First-principles data

Task: estimate the r2SCAN meta-GGA result for Ac3CmBi4 (space group I4/mmm).
Answer: E$_f$ -1.19 eV/atom

Task: estimate the r2SCAN meta-GGA result for N2 Nb5 Zr3 (space group P4/nmm, #129).
Answer: E$_f$ -0.77 eV/atom

Q: What does r²SCAN+U give for Ba5 La1 Ni2 O10 (space group Fmm2, #42)?
A: The E$_f$ is -2.43 eV/atom.

Task: estimate the r2SCAN meta-GGA result for Ta4MoC5 (space group I4/m).
Answer: E$_f$ -0.53 eV/atom

Q: What does r2SCAN meta-GGA give for Na5Bi4Se9 (space group C2/m)?
A: The E$_f$ is -0.83 eV/atom.

Q: What does DFT (PBEsol) give for Mg4 N5 Re1 (space group I4, #79)?
A: The E$_f$ is -0.69 eV/atom.

Task: estimate the DFT (PBE) result for Al1 Li3 Sb2 (space group I-42d, #122).
Answer: E$_f$ -0.50 eV/atom

Task: estimate the r2SCAN meta-GGA result for NaLi2AsS4 (space group Pmn21).
Answer: E$_f$ -0.95 eV/atom